According to r²SCAN + spin-orbit coupling, tetragonal CrPd4CuGa2 (P4/mmm) has a Cr orbital moment for magnetization along the c axis of -0.003 μB and a μ_orb of Cr (spins ∥ a) of -0.009 μB.

At the r²SCAN + spin-orbit coupling level, monoclinic FePdAu (C2/m) shows a m_orb(Fe) for M ∥ b of 0.040 μB, a μ_orb of Fe (spins ∥ [0.29 0 1]) of 0.041 μB, a μ_orb of Pd (spins ∥ [0.29 0 1]) of 0.038 μB and a μ_orb of Au (spins ∥ [0.29 0 1]) of 0.018 μB.

According to r²SCAN + spin-orbit coupling, Ni4IrPt3 (C2/m) has a μ_orb of Ir (spins ∥ [1 0 0.53]) of 0.114 μB and a m_orb(Ir) for M ∥ b of 0.159 μB.

According to r²SCAN + spin-orbit coupling, tetragonal HfTi4In5 (P4/mmm) has a m_orb(Hf) for M ∥ b of -0.021 μB.

According to r²SCAN + spin-orbit coupling, tetragonal LaMnAgSi2 (I-4m2) has a Mn orbital moment for magnetization along the c axis of 0.005 μB and a μ_orb of Mn (spins ∥ a) of 0.008 μB.

At the r²SCAN + spin-orbit coupling level, tetragonal Fe2CuAl (I4/mmm) shows a Fe orbital moment for magnetization along the c axis of 0.047 μB, an Al orbital moment for magnetization along the c axis of 0.000 μB, a μ_orb of Fe (spins ∥ a) of 0.052 μB and a μ_orb of Al (spins ∥ a) of -0.003 μB.

At the r²SCAN + spin-orbit coupling level, cubic Fe2TaGe (Fm-3m) shows a Fe orbital moment for magnetization along the c axis of 0.056 μB and a μ_orb of Fe (spins ∥ a) of 0.043 μB.

At the r²SCAN + spin-orbit coupling level, tetragonal CaFeSi (P4/nmm) shows a Fe orbital moment for magnetization along the c axis of 0.053 μB and a Fe orbital magnetic moment (spin quantization axis along [1 −1 0]) of 0.052 μB.

At the r²SCAN + spin-orbit coupling level, tetragonal VFeRu2 (P4/mmm) shows a Fe orbital moment for magnetization along the c axis of 0.057 μB, a Ru orbital moment for magnetization along the c axis of 0.018 μB, a μ_orb of Fe (spins ∥ a) of 0.060 μB and a μ_orb of Ru (spins ∥ a) of 0.019 μB.

According to r²SCAN + spin-orbit coupling, tetragonal ScCrAl5 (P4/mmm) has a Cr orbital moment for magnetization along the c axis of -0.005 μB and a μ_orb of Cr (spins ∥ a) of -0.005 μB.

According to r²SCAN + spin-orbit coupling, monoclinic BaCa2VF8 (P2/m) has a μ_orb of V (spins ∥ [1 0 −0.27]) of -0.032 μB.

According to r²SCAN + spin-orbit coupling, orthorhombic MnPt3Cu (Cmcm) has a μ_orb of Mn (spins ∥ [1 −0.36 0]) of 0.037 μB and a Mn orbital moment for magnetization along the c axis of 0.049 μB.

At the r²SCAN + spin-orbit coupling level, cubic TiFeCuAl (F-43m) shows a Fe orbital moment for magnetization along the c axis of 0.029 μB and a μ_orb of Fe (spins ∥ a) of 0.032 μB.

At the r²SCAN + spin-orbit coupling level, Sc2MnAlC (P4/mmm) shows a Mn orbital moment for magnetization along the c axis of 0.009 μB and a μ_orb of Mn (spins ∥ a) of 0.002 μB.

At the r²SCAN + spin-orbit coupling level, orthorhombic MnFeSi (Pnma) shows a m_orb(Mn) for M ∥ b of 0.025 μB, a m_orb(Fe) for M ∥ b of 0.053 μB, a Mn orbital moment for magnetization along the c axis of 0.021 μB and a Fe orbital moment for magnetization along the c axis of 0.048 μB.

According to r²SCAN + spin-orbit coupling, LaFe2Ni3 (P6/mmm) has a La orbital moment for magnetization along the c axis of -0.010 μB, a μ_orb of La (spins ∥ a) of -0.010 μB and a μ_orb of Fe (spins ∥ a) of 0.054 μB.

According to r²SCAN + spin-orbit coupling, tetragonal VPd14Ag (P4/mmm) has a μ_orb of V (spins ∥ a) of 0.022 μB.

According to r²SCAN + spin-orbit coupling, FeSn2F11 (Ibam) has a m_orb(Fe) for M ∥ b of 0.011 μB and a Fe orbital moment for magnetization along the c axis of 0.011 μB.

According to r²SCAN + spin-orbit coupling, cubic CoIrCuGe (F-43m) has a Co orbital magnetic moment (spin quantization axis along [1 −1 1]) of 0.029 μB, an Ir orbital magnetic moment (spin quantization axis along [1 −1 1]) of -0.027 μB, a Co orbital magnetic moment (spin quantization axis along [110]) of 0.023 μB and an Ir orbital magnetic moment (spin quantization axis along [110]) of 0.018 μB.

At the r²SCAN + spin-orbit coupling level, hexagonal K6MnS4 (P6_3mc) shows a Mn orbital moment for magnetization along the c axis of 0.006 μB and a μ_orb of Mn (spins ∥ a) of 0.005 μB.

According to r²SCAN + spin-orbit coupling, tetragonal FeCo3 (P4/mmm) has a Fe orbital moment for magnetization along the c axis of 0.055 μB and a μ_orb of Fe (spins ∥ a) of 0.060 μB.

According to r²SCAN + spin-orbit coupling, orthorhombic MnFeZn2 (Cmmm) has a m_orb(Mn) for M ∥ b of 0.011 μB, a m_orb(Fe) for M ∥ b of 0.049 μB, a m_orb(Zn) for M ∥ b of -0.002 μB, a Mn orbital moment for magnetization along the c axis of 0.010 μB, a Fe orbital moment for magnetization along the c axis of 0.054 μB and a Zn orbital moment for magnetization along the c axis of -0.003 μB.

At the r²SCAN + spin-orbit coupling level, tetragonal FeCoGa2 (P4/mmm) shows a Fe orbital moment for magnetization along the c axis of 0.047 μB and a Fe orbital magnetic moment (spin quantization axis along [110]) of 0.050 μB.

According to r²SCAN + spin-orbit coupling, CrRh3Zn2 (Cmmm) has a μ_orb of Cr (spins ∥ a) of 0.000 μB and a Cr orbital moment for magnetization along the c axis of 0.005 μB.